## distrontium silicide (Pnma), (010) slab, thickness t = 10.2 Å
RPBE results
remark: doubtful: it includes the strain energy of another functional's geometry
surface energy σ: 0.64 J/m2

## ordered Mg$_{0.75}$Zn$_{0.25}$O (R$\bar{3}$m), (11$\bar{2}$0) slab, thickness t = 6.0 Å
rigid-ion Morse (force field) results
surface energy σ: 1.98 J/m2

## KO3Br (R3m), (11-20) surface, 11.8 Å film
DFT-PBEsol results
surface energy σ: 0.16 J/m2

## Au$_{2}$Ag (Immm), (010) slab, thickness t = 4.1 Å
DFT (LDA) results
remark: doubtful: it includes the strain energy of another functional's geometry
surface energy σ: 1.38 J/m2

## hexagonal zinc selenide, (11$\bar{2}$0) slab, thickness t = 8.1 Å
DFT-PBEsol results
remark: doubtful: it includes the strain energy of another functional's geometry
surface energy σ: 0.36 J/m2
experiment: ZnSe (F-43m): surface energy 0.6 J/m² ((110) face, fracture energy, fracture experiments)

## TiSiC$_{2}$ (R3m), (11$\bar{2}$0) slab, thickness t = 9.6 Å
DFT-PBE results
surface energy σ: 1.87 J/m2

## LaPd$_{2}$Zn (P6$_{3}$/mmc), (10$\bar{1}$0) slab, thickness t = 7.6 Å
DFT-PBEsol results
surface energy σ: 1.59 J/m2

## Ti3Nb2N5 (Immm), (001) surface, 7.6 Å film
PET-OMat-S (machine-learned potential) results
surface energy σ: 2.17 J/m2

## NiAl$_{4}$ (R$\bar{3}$m), (10$\bar{1}$1) slab, thickness t = 4.9 Å
EAM (force field) results
surface energy σ: 1.14 J/m2

## B19 MoIr (Pmma), (100) surface, 8.9 Å film
PET-MAD-S 1.6 (machine-learned potential) results
surface energy σ: 2.81 J/m2

## Ti$_{2}$Ag (I4/mmm), (110) slab, thickness t = 4.0 Å
LDA (VWN) results
remark: doubtful: it includes the strain energy of another functional's geometry
surface energy σ: 2.02 J/m2

## zinc germanium nitride (P2$_{1}$/c), (010) slab, thickness t = 6.4 Å
DFT-PBEsol results
surface energy σ: 1.40 J/m2